GGA-PBE run on AuCrO2 in R-3m, neutral oxygen monovacancy, supercell size: 28 atoms, reference: pure elements (remark: doubtful) finished: formation energy = 3.25 eV
r²SCAN run on Zr2CSn MAX phase in P63/mmc, (11-20) facet, 8.4 Å thick layer finished: density of states within about 0.2 eV of the Fermi level = 0.461 states/eV per atom
SevenNet-0 (machine-learned potential) run on GeZnSnO4 in Imma finished: formation energy = -1.26 eV per atom
PET-OMat-S (machine-learned potential) run on TiRuSi in Pnma, (001) facet, 3.6 Å thick layer finished: surface energy = 2.16 J/m²
PBE+D3(BJ) run on rhombohedral Bi2Se3 in R-3m, sheet, 1 layer finished: electron affinity = 5.00 eV
revPBE run on ordered Hf0.75Zr0.25O2 in P-42m, neutral hafnium monovacancy (site 2 of 2), calculated in a cell of 24 atoms finished: calculated widest gap near the Fermi level = 3.109 eV, calculated gap between filled and empty levels = 0.289 eV
GGA-PBE run on In6PSb5 in P-3m1 finished: lowest optical phonon at the zone centre (negative if imaginary) = 29.63 cm⁻¹
MACE-MPA-0 (machine-learned potential) run on MgO in Fm-3m, neutral Mg vacancy, 54-atom cell, O-rich finished: formation energy = -0.55 eV
r²SCAN run on SnSi2Ge3 in I-4m2, (100) facet, H-terminated 4.1 Å slab finished: distance between the film's outermost nuclei other than H = 2.144 Å, shortest distance between two atoms other than H = 2.368 Å
LAK run on CuCrO2 in C2/m, neutral copper monovacancy, calculated in a cell of 32 atoms (remark: doubtful) finished: net spin moment of the cell = 0.301 μB, largest spin moment on one atom = 2.820 μB
GGA-PBEsol run on A15 Nb3Ge, neutral carbon in an interstitial position, calculated in a cell of 32 atoms finished: largest shift of a host atom = 0.549 Å
MACE-MPA-0 (machine-learned potential) run on moncheite (PtTe2), (11-20) facet, 4.1 Å thick layer finished: surface energy = 0.46 J/m²
GGA-PBEsol run on InGaO3 in R3c, (11-20) facet, 10.5 Å thick layer finished: electron affinity = 5.58 eV
r²SCAN run on GeO2 in P63/mmc finished: calculated band gap = 3.57 eV; vs experimental value: GeO2 (rutile, P42/mnm): optical gap 5.35 eV (direct-allowed transition)
r²SCAN run on YMnAl, (100) film, about 10 Å thick (on the ordered crystal's own axes) finished: density of states within about 0.2 eV of the Fermi level = 0.800 states/eV per atom, spin polarisation near the Fermi level = -20.05 %, largest spin moment on one atom = 3.619 μB
r²SCAN run on SiC in Pmma, (100) facet, 6.0 Å thick layer finished: mean distance to the nearest neighbour = 1.743 Å, distance between the film's outermost nuclei = 4.628 Å, shortest distance between two atoms = 1.576 Å
PET-OMAD-S (machine-learned potential) run on LaMg2In9 in P-3m1 finished: bulk modulus = 43 GPa
GGA-PBE run on In3GaS6 in R3 finished: lattice constant a = 6.552 Å, lattice constant c = 17.61 Å, density = 4.616 g/cm³, mean distance to the nearest neighbour = 2.525 Å, mean distance from S to its 4 nearest neighbours = 2.623 Å
GGA-PBE run on Al3PAs2 in P3m1 finished: formation energy = -0.53 eV per atom
LDA run on Cd3SeS2 in Cmc21, (110) facet, 12.6 Å thick layer (remark: doubtful: it includes the strain energy of another functional's geometry) finished: surface energy = 0.44 J/m²
GGA-PBEsol run on cubic Na3SbSe4 in I-43m, neutral Sb-on-Na antisite, 32-atom cell finished: mean outward shift of the defect site's first shell of neighbours = 0.029 Å, largest shift of a host atom = 0.737 Å
HSE06@PBE run on GaAlPAs in P3m1, (11-20) facet, 5.9 Å thick layer finished: calculated smallest direct gap = 1.759 eV
GGA-PBEsol run on ordered CdS0.5Se0.5 in P3m1, (11-20) facet, 8.4 Å thick layer finished: mean distance to the nearest neighbour = 2.510 Å, distance between the film's outermost nuclei = 6.952 Å, shortest distance between two atoms = 2.450 Å
PET-OMAD-S (machine-learned potential) run on Zr8CN7 in Fm-3m finished: formation energy = -1.87 eV per atom
GGA-PBEsol run on Si3GeSn2 in Imm2, (100) facet, H-terminated 8.2 Å slab finished: calculated smallest direct gap = 0.843 eV
r²SCAN run on ZrTiSi2 in Pmn21 finished: formation energy = -0.88 eV per atom
PBE+D3(BJ) run on ordered InTe0.5Se0.5 in Cm, 2D form, 2 monolayers finished: mean distance to the nearest neighbour = 2.726 Å, height between the outermost atoms = 14.31 Å, mean spacing of the layers = 8.579 Å
PW91 run on Na2TaNbO6 in R-3, (11-20) facet, 11.0 Å thick layer finished: calculated smallest direct gap = 2.846 eV
PET-OMat-S (machine-learned potential) run on ordered Sc0.5Al0.5N in I41/amd, (101) facet, 7.7 Å thick layer finished: surface energy = 1.55 J/m²
GGA-PBE run on ordered Si0.5Ge0.5 in P-6m2, (11-20) facet, H-terminated 5.9 Å slab finished: ionization energy = 5.07 eV
GGA-PBEsol run on MnFeNi6 in Fm-3m finished: density of states within about 0.4 eV of the Fermi level = 0.828 states/eV per atom, spin polarisation near the Fermi level = -26.23 %, largest spin moment on one atom = 3.086 μB
PET-OMat-S (machine-learned potential) run on TlTaS3 in Pnma finished: formation energy = -0.81 eV per atom